r²SCAN+rVV10 gives C8H6BrN3O [No. 2] a cell volume per atom of 11.0 Å3/atom.